the 2H-calcium digermanide(10-10) surface (t_film = 3.5 Å) was studied in GGA-PBEsol, where its E_vac − E_F equals 4.3 eV.